Computed values

We ran rev-vdW-DF2 on the ZrF₄* → ZrF₃* + F* step on Al-terminated D0₂₃-ZrAl₃(110) and found that its Zr–F distance in the transition state, breaking bond is 3.35 Å, its imaginary frequency of the transition state (magnitude, rigid slab) is 137 cm⁻¹, its total net Bader charge of the adsorbed species in the TS geometry is -1.56 e and its zero-point energy correction to the forward activation energy is -0.03 eV.